tetragonal (P42/nmc) ZrO2 with La on 12.5% of the cation sites and compensating vacancies on 3.12% of the O sites, clamped to the polar phase's (001) plane at +2% biaxial strain, in its own lowest orientation, one quasi-random Zr28La4O62 cell
functional: r2SCAN+rVV10
remark: this method missed its lab check; the tetragonal cell is distorted, and is tetragonal only on average
average low-frequency dielectric constant at constant strain: 31.3
ε_⊥ at constant strain (4-fold axis in-plane): 36.0
smallest principal static relative permittivity, strain-clamped: 23.6
middle eigenvalue of the static dielectric tensor at fixed strain: 32.1
largest principal static ε_r at constant strain: 38.3

Si0.5Ge0.5(100)(2×1)-H with all dimer atoms singly H-terminated, reaction Si-H* + Ti(OiPr)4 → Si-Ti(OiPr)3* + iPrOH (ligand exchange on a hydrogen-ended surface), in-plane supercell area 1.22 nm²
functional: r2SCAN+rVV10
remark: crowded by its periodic images; one random arrangement of the alloy
R(H-O) in the transition-state geometry, new bond: 1.06 Å
R(Ti-Si) in the transition-state geometry, new bond: 3.62 Å
TS bond length of the Si–H bond that is cleaved: 2.07 Å
TS bond length of the Ti–O bond that is cleaved: 1.99 Å
lower bound on the size of the imaginary frequency along the reaction coordinate at the TS: 70 1/cm

hydroxylated α-Al2O3(0001) surface with 15.3 bridging OH groups per nm², surface O atom (bonded to H and 2 Al, and to Ga of the adsorbate; donating 2 H bonds to O; 0.1 Å above the adsorbate-free surface's top heavy atom) beside intact adsorbed GaEt3, 0.73 nm⁻² coverage
functional: r2SCAN ΔSCF on r2SCAN+rVV10 geometries
remark: its lab check passed, but had no case like this
E_B(O 1s) (adsorbate-free surface E_vac = 0, calibrated to one experimental line): 535.95 eV
ΔBE(O 1s) vs. the substrate peak: 1.71 eV
initial-state contribution to the O 1s core-level shift relative to the substrate peak: 1.49 eV
O 1s XPS shift due to final-state effects, measured from the substrate's own peak: 0.22 eV

hydroxyl-terminated cubic bixbyite In2O3(111) carrying 3.4 bridging OH groups per nm², after 0.6 OH groups per nm² were each replaced by one Br, 1.78 nm² slab cell
functional: HSE06//r2SCAN+rVV10
VBM of the upper half of the slab vs. vacuum: -6.81 eV
vacuum-referenced CBM projected on the upper half of the slab: -4.05 eV

an isolated pair of neutral Ne and Fe atoms, lowest electronic state found, classical scattering by the repulsive part of the potential, by centre-of-mass energy
functional: scalar-relativistic CCSD(T)
remark: not checked against measurements
transport cross-section σ_tr at E = 100 eV: 2.55 Å²
transport cross-section σ_tr at E = 300 eV: 1.39 Å²
transport cross-section σ_tr at E = 1000 eV: 0.660 Å²
transport cross-section σ_tr at E = 3000 eV: 0.302 Å²

amorphous phase of In-Ga-Zn-O with 1:3:2 cation stoichiometry, O atom (bonded to 2 Ga and 1 Zn at 1.83 to 1.96 Å) (the higher in coupling of 2 such), defect-free, melt-quenched sample 7
functional: LAK on r2SCAN geometries
remark: such values missed their lab check; a learned potential made the glass
¹⁷O quadrupole coupling C_Q (eQV_zz/h): 4.76 MHz

clean GaP(110), reaction Be (adatom) + Ga (top layer) → Be (top layer) + Ga (adatom) (an adatom's exchange into the top layer), 1.25 nm² cell
functional: transition-state theory on ωB97M-V//r2SCAN+rVV10
remark: not checked against measurements
log10 k_int (k_int in s⁻¹, from an intermediate) at 400 °C: 8.8
log10 k_int (k_int in s⁻¹, from an intermediate) at 550 °C: 9.6
log10 k_int (k_int in s⁻¹, from an intermediate) at 700 °C: 10.1

diamond-cubic Ge [Fd-3m], C on Ge's site next to interstitial H, net spin 1 μB at charge 0 and 0 μB at charge -1, in a metastable form at charge 0
functional: r2SCAN meta-GGA
remark: it has rearranged away from the named sites; one charge would lose its carrier to a band; depends on the cell's size; from an extrapolated curve; such values missed their lab check
energy released on relaxing charge state 0 from the equilibrium geometry of charge state -1 to its own: 0.18 eV
Huang–Rhys factor in charge state 0, starting from the geometry of charge state -1: 16